| Formula | Symmetry | Case | Method | Remark | Result |
|---|---|---|---|---|---|
| cubic RuSi | Pm-3m | titanium impurity atoms dissolved, chemical potentials bounded by the elemental phases or spontaneous vacancy formation, competing compounds not considered | RPBE on r2SCAN geometries | the same calculation in r2SCAN missed its lab check; this route is in doubt | equilibrium activation energy Q for diffusion via Ru vacancies in the Ru-rich limit, measured from its lowest-energy site 6.05 eV; equilibrium activation energy for diffusion by the Ru vacancy mechanism, relative to its most stable site (Si-rich limit) 4.64 eV |
| cubic RuAl | Pm-3m | rhodium impurity atoms dissolved, chemical potentials bounded by the elemental phases or spontaneous vacancy formation, competing compounds not considered | RPBE on r2SCAN geometries | the same calculation in r2SCAN missed its lab check | equilibrium activation energy Q for diffusion via Ru vacancies in the Ru-rich limit, measured from its lowest-energy site 3.66 eV; equilibrium activation energy for diffusion by the Ru vacancy mechanism, relative to its most stable site (Al-rich limit) 2.39 eV |